Simulation summary

1. orthorhombic perovskite HfCaS3, (100)-oriented surface, film 10.4 angstroms in thickness: DFT-HSE06 γ_surf 0.7 J/m²